Computed values

HSE06 gives a pair made of a sulfur atom occupying a carbon lattice site and a carbon self-interstitial in 4H-SiC (remark: S_C–C_i(+2) is lower with its parts further apart) an ε(+2/+1) − E$_{v}$ of 0.76 eV and an E$_{c}$ − ε(+2/+1) of 2.38 eV.
r2SCAN with HSE06 band edges predicts that a lithium atom occupying a calcium lattice site in SrCaNF (R3m) (remark: further charges may be stable) has an ε(0/−1) − E$_{v}$ of 0.78 eV and an E$_{c}$ − ε(0/−1) of 2.07 eV.
r2SCAN with HSE06 band edges predicts that a tin atom occupying a bismuth lattice site in LuBi(BO$_{3}$)$_{2}$ (R$\bar{3}$) has an ε(+1/−1) − E$_{v}$ of 2.82 eV and an E$_{c}$ − ε(+1/−1) of 2.43 eV.
r2SCAN with HSE06 band edges gives La on Sr's site in SrY2O4 (Cmcm) an ε(+1/0) − E$_{v}$ of 4.67 eV and an E$_{c}$ − ε(+1/0) of 0.03 eV.
HSE06 gives Cl on Se's site in AgBi2Se3Cl (P21/m) (site 2e at 0.2 0.25 0.66) an ε(+1/0) − E$_{v}$ of 1.10 eV and an E$_{c}$ − ε(+1/0) of 0.00 eV.
HSE06 gives the hydrogen interstitial in ordered Mg$_{0.5}$Hg$_{0.5}$SnAs$_{2}$ (I$\bar{4}$) an ε(+1/0) − E$_{v}$ of 0.46 eV and an E$_{c}$ − ε(+1/0) of 0.00 eV.
r2SCAN with HSE06 band edges gives an oxygen self-interstitial in LaY$_{3}$O$_{6}$ (C2) (remark: further charges may be stable) an ε(0/−2) − E$_{v}$ of 1.73 eV and an E$_{c}$ − ε(0/−2) of 3.46 eV.
DD-RSH-CAM gives an oxygen vacancy in Ba$_{2}$Y(CO$_{3}$)$_{2}$F$_{3}$ (Pbcn) (crystallographic site 8d, x/a = 0.2, y/b = 0.12, z/c = 0.86) (remark: further charges may be stable) an ε(−1/−2) − E$_{v}$ of 8.96 eV and an E$_{c}$ − ε(−1/−2) of 1.16 eV.
HSE06 predicts that antisite silver on the rhodium sublattice in 3R-AgRhO$_{2}$ has an ε(+1/−1) − E$_{v}$ of 0.31 eV, an E$_{c}$ − ε(+1/−1) of 1.80 eV, an ε(−1/−2) − E$_{v}$ of 2.00 eV and an E$_{c}$ − ε(−1/−2) of 0.10 eV.
r2SCAN+rVV10 with HSE06 band edges gives an iodine vacancy in Rb$_{3}$Tl$_{2}$I$_{5}$ (C2/m) (Wyck. 2c, x/a = 0, y/b = 0, z/c = 0.5) an ε(+1/0) − E$_{v}$ of 2.72 eV, an E$_{c}$ − ε(+1/0) of 1.08 eV, an ε(0/−1) − E$_{v}$ of 3.19 eV and an E$_{c}$ − ε(0/−1) of 0.61 eV.
HSE06 predicts that a pair made of a silicon atom occupying an aluminum lattice site and the hydrogen interstitial in corundum (Al$_{2}$O$_{3}$) has an ε(+2/0) − E$_{v}$ of 5.03 eV, an E$_{c}$ − ε(+2/0) of 3.07 eV, an ε(0/−1) − E$_{v}$ of 6.45 eV and an E$_{c}$ − ε(0/−1) of 1.65 eV.
r2SCAN+rVV10 with HSE06 band edges gives Si on Ga's site in InGa2As3 (Cc) (site 4a at 0.0 0.42 -0.0) an ε(+1/0) − E$_{v}$ of 1.00 eV and an E$_{c}$ − ε(+1/0) of 0.00 eV.